Task: estimate the PBEsol on r²SCAN+rVV10 geometries result for a t-ZrO2 (110) slab in vacuum (P42/nmc, 3 cation layers) (3.6 x 3.6 x 5.2 Å reference cell for hkl, uncovered surfaces) (remark: not checked against measurements).
Answer: energy of the crystal that it was cut from relative to the bulk monoclinic (P21/c) phase 78.7 meV per cation

Q: What does r2SCAN give for Nb4V2Si5 (space group Ibam) (after r2SCAN structural relaxation, unit cell with c < a < b)?
A: The ballistic conductance per area (across the (001) plane) is 0.419 ×10¹⁵ S/m², the ballistic conductance per area (across the (100) plane) is 0.378 ×10¹⁵ S/m², the ballistic conductance per area (across the (010) plane) is 0.280 ×10¹⁵ S/m², the ballistic conductance per area (across the (110) plane) is 0.367 ×10¹⁵ S/m², the ballistic conductance per area (across the (101) plane) is 0.425 ×10¹⁵ S/m² and the ballistic conductance per area (across the (011) plane) is 0.416 ×10¹⁵ S/m².

Task: estimate the r²SCAN+rVV10 result for the etch step *RhF2 + *F → RhF3(g) (the Rh is an adatom, and takes F from the terrace) on Rh(111) with 4.0 F/nm² on the terrace (simulation cell with a 0.99 nm² cross-section parallel to the surface) (remark: not checked against measurements; r2SCAN+rVV10's magnetism here may be an artefact; the open-shell product is less sure).
Answer: desorption energy of the gaseous product 3.67 eV and desorption energy of the gaseous product (from its lowest adsorbed form found) 3.87 eV

Q: What does scalar-relativistic r²SCAN give for a free pair of neutral scandium atoms (most stable electronic state found within the spin-unrestricted approach) (remark: spin-contaminated, so the true ground state's may differ)?
A: The net number of unpaired spins (0.9 Å apart) is 0.00.